First-principles data

Crystal; Symmetry; System; Method; Remark; Result
hexagonal PdCu₂Sn₂; P6̄m2; -; r²SCAN; -; average DOS within approximately ±0.2 eV of the Fermi level 0.262 states/eV per atom
tetragonal LaRhNiP₂; P4/nmm; (100) surface, 12.2-Å-thick slab; HISS; -; average DOS within approximately ±0.2 eV of the Fermi level 0.252 states/eV per atom
MgVRu2; P4/mmm; (110) surface, 8.4 Å film; TM; -; average DOS within approximately ±0.2 eV of the Fermi level 0.826 states/eV per atom
Ru2PtCuAl2; P4/mmm; -; r²SCAN; -; average DOS within approximately ±0.2 eV of the Fermi level 0.893 states/eV per atom
tetragonal BaFe₂Se₄; I4/m; -; GGA-PBEsol; "not the ground state; doubtful"; average DOS within approximately ±0.2 eV of the Fermi level 0.787 states/eV per atom
AuHf; P4/nmm; (001) surface, 18.8 Å film; GGA-PBEsol; -; average DOS within approximately ±0.2 eV of the Fermi level 0.588 states/eV per atom
monoclinic V₆Mo; C2/m; (100) surface, 4.4-Å-thick slab; HSE; -; average DOS within approximately ±0.2 eV of the Fermi level 0.821 states/eV per atom
hexagonal AgIn₃; P6̄m2; (112̄0) surface, 6.5-Å-thick slab; SCAN+rVV10; doubtful; average DOS within approximately ±0.2 eV of the Fermi level 0.364 states/eV per atom
orthorhombic Pt₃Cu₂In; Cmmm; (010) surface, 6.0-Å-thick slab; BEEF-vdW; -; average DOS within approximately ±0.2 eV of the Fermi level 0.483 states/eV per atom
tetragonal MoRu₂Si; P4/mmm; (110) surface, 4.0-Å-thick slab; GGA-PBEsol; -; average DOS within approximately ±0.2 eV of the Fermi level 1.110 states/eV per atom
trigonal Ru₂BiO₆; P3̄1m; (112̄0) surface, 5.2-Å-thick slab; BLYP; -; average DOS within approximately ±0.2 eV of the Fermi level 0.646 states/eV per atom
tetragonal VRuNiGa; I4̄m2; (100) surface, 7.6-Å-thick slab; r²SCAN; -; average DOS within approximately ±0.2 eV of the Fermi level 0.718 states/eV per atom
TiF; R-3m; sheet, 2 layers; MS-PBEl; -; average DOS within approximately ±0.2 eV of the Fermi level 0.325 states/eV per atom
tetragonal SrMg₂PtSi; I4mm; (100) surface, 4.4-Å-thick slab; r2SCAN+D3(BJ); doubtful; average DOS within approximately ±0.2 eV of the Fermi level 0.424 states/eV per atom
orthorhombic V₅Ge; Cmmm; (100) surface, 10.3-Å-thick slab; HSE; -; average DOS within approximately ±0.2 eV of the Fermi level 0.554 states/eV per atom
NbS2; P-6m2; sheet, 2 layers; HSEsol; -; average DOS within approximately ±0.2 eV of the Fermi level 0.743 states/eV per atom
tetragonal Sc₃Pd₂Cu; P4/mmm; (110) surface, 4.6-Å-thick slab; TM; -; average DOS within approximately ±0.2 eV of the Fermi level 0.913 states/eV per atom
tetragonal BaPdZnSb₂; P4/nmm; -; GGA-PBEsol; -; "average DOS within approximately ±0.2 eV of the Fermi level 0.298 states/eV per atom; Hill-averaged shear modulus GH 26.89 GPa; E_VRH 71.16 GPa; C11 94.45 GPa; C12 54.91 GPa; C13 54.10 GPa"
tetragonal YAu₂Ga₂; P4/nmm; (100) surface, 6.4-Å-thick slab; r²SCAN; -; average DOS within approximately ±0.2 eV of the Fermi level 0.649 states/eV per atom
hexagonal BaPtZn; P6₃/mmc; (112̄0) surface, 6.6-Å-thick slab; r2SCAN+SOC; -; average DOS within approximately ±0.2 eV of the Fermi level 0.433 states/eV per atom
orthorhombic TaVB₃; Cmcm; -; GGA-PBEsol; -; "average DOS within approximately ±0.2 eV of the Fermi level 0.329 states/eV per atom; Hill-averaged shear modulus GH 238.1 GPa; E_VRH 566.8 GPa; polycrystalline Poisson's ratio ν (Hill average) 0.190; longitudinal wave velocity of the polycrystalline aggregate 7.992 km/s; transverse sound velocity vt of the polycrystalline aggregate 4.942 km/s"
rhombohedral BaSrMgPd; R3m; (112̄0) surface, 4.6-Å-thick slab; AM05; -; average DOS within approximately ±0.2 eV of the Fermi level 0.412 states/eV per atom
tetragonal SrMgTiPt₂; I4̄m2; (100) surface, 6.4-Å-thick slab; r2SCAN+SOC; -; average DOS within approximately ±0.2 eV of the Fermi level 0.712 states/eV per atom
tetragonal Hf₂IrCo₂; P4/mbm; -; optB86b-vdW; -; average DOS within approximately ±0.2 eV of the Fermi level 0.836 states/eV per atom